First-principles data

At the DFT (PBEsol) level, the (100) surface of SrFeCoSi2 (I-4m2) (7.9 Å film) shows a mean density of states in a window of roughly ±0.2 eV centred on EF of 0.715 states/eV per atom, a spin polarization near the Fermi level of -15.61 % and a highest spin magnetic moment among all atomic sites of 1.667 Bohr magnetons.
At the MS1 level, the (010) surface of CaPtSi (P21/c) (8.6 Å film) shows a mean density of states in a window of roughly ±0.2 eV centred on EF of 0.432 states/eV per atom.
At the DFT (PBEsol) level, a (110) slab of LuCd (about 13 Å thick, with In for the outermost Cd) shows a mean density of states in a window of roughly ±0.2 eV centred on EF of 0.932 states/eV per atom.
According to r2SCAN+rVV10, the (11-20) surface plane of Ta2Nb2CN (P3m1) (6.2 Å film) has a mean density of states in a window of roughly ±0.2 eV centred on EF of 0.664 states/eV per atom.
According to DFT (PBEsol), the (010) surface of Ir2Ni (Immm) (12.9 Å film) has a mean density of states in a window of roughly ±0.2 eV centred on EF of 1.268 states/eV per atom.
At the MS0 level, the (101) surface plane of MgHf2Ir3 (P4/mmm) (6.0 Å film) shows a mean density of states in a window of roughly ±0.2 eV centred on EF of 0.601 states/eV per atom.
At the r2SCAN+D4 level, the (110) surface of BeCu (Pm-3m) (9.4 Å film) shows a mean density of states in a window of roughly ±0.2 eV centred on EF of 0.252 states/eV per atom.
At the DFT-LDA level, a (10-10) film of Y3PTe2 (about 11 Å thick (on the ordered crystal's own axes), with Se for the outermost Te) shows a mean density of states in a window of roughly ±0.2 eV centred on EF of 0.605 states/eV per atom.
According to HSE06 hybrid DFT, the (001) surface of ScPtAl (Pnma) (7.5 Å film) has a mean density of states in a window of roughly ±0.2 eV centred on EF of 0.421 states/eV per atom.
According to DFT-LDA, ordered InAs0.6Sb0.4 (C2/m) has a mean density of states in a window of roughly ±0.2 eV centred on EF of 0.574 states/eV per atom.
According to DFT (PBEsol), the (10-10) surface of VMoSi (P-62m) (11.5 Å film) has a mean density of states in a window of roughly ±0.2 eV centred on EF of 0.757 states/eV per atom.
At the HSE06 hybrid DFT level, a (110) slab of Fe4CoAl (about 8 Å thick, with Ga for the outermost Al) shows a mean density of states in a window of roughly ±0.2 eV centred on EF of 0.326 states/eV per atom, a spin polarization near the Fermi level of -28.08 % and a highest spin magnetic moment among all atomic sites of 3.185 Bohr magnetons.
At the DFT (PBEsol) level, the (110) surface of Pd3CuZn (Cmcm) (7.9 Å film) (remark: doubtful) shows a mean density of states in a window of roughly ±0.2 eV centred on EF of 0.600 states/eV per atom.
At the PBEsol+D3(BJ) level, the (110) surface plane of ordered Mg0.5Cd0.5S0.5Se0.5 (P4/mmm) (16.3 Å film) shows a mean density of states in a window of roughly ±0.2 eV centred on EF of 0.085 states/eV per atom.
According to r2SCAN meta-GGA, the (100) surface plane of Pt5Al (C2/m) (5.7 Å film) has a mean density of states in a window of roughly ±0.2 eV centred on EF of 0.739 states/eV per atom.
At the DFT (PBEsol) level, half-Heusler HfRuSb shows a mean density of states in a window of roughly ±0.2 eV centred on EF of 1.223 states/eV per atom and a ⟨vF⟩ of 2.981 10⁵ m/s.
At the PBEsol+D3(BJ) level, the (100) surface of BaAg2Ge2 (I4/mmm) (6.8 Å film) shows a mean density of states in a window of roughly ±0.2 eV centred on EF of 0.443 states/eV per atom.
At the r2SCAN+SOC level, PdSn (Pnma) shows a mean density of states in a window of roughly ±0.2 eV centred on EF of 0.232 states/eV per atom.
At the DFT-LDA level, CoCu2Al3 (P3m1) shows a mean density of states in a window of roughly ±0.2 eV centred on EF of 0.516 states/eV per atom, a spin polarization near the Fermi level of -3.97 % and a highest spin magnetic moment among all atomic sites of 0.423 Bohr magnetons.
According to HSE06 hybrid DFT, the (110) surface plane of Zr3Fe2Cu (P4/mmm) (4.4 Å film) (remark: doubtful) has a mean density of states in a window of roughly ±0.2 eV centred on EF of 0.626 states/eV per atom.
According to MGGAC, YZn4Ga2 (Cmmm) has a mean density of states in a window of roughly ±0.2 eV centred on EF of 0.281 states/eV per atom.
According to r2SCAN meta-GGA, the (100) surface plane of In2Sn5 (Immm) (6.7 Å film) (remark: doubtful) has a mean density of states in a window of roughly ±0.2 eV centred on EF of 0.429 states/eV per atom.
According to rev-vdW-DF2, a 2D form of FeCoPBr (Pmm2) (4 layers) has a mean density of states in a window of roughly ±0.2 eV centred on EF of 0.696 states/eV per atom.
According to MGGAC, the (10-10) surface plane of CaMgAu2 (R-3m) (9.4 Å film) has a mean density of states in a window of roughly ±0.2 eV centred on EF of 0.398 states/eV per atom.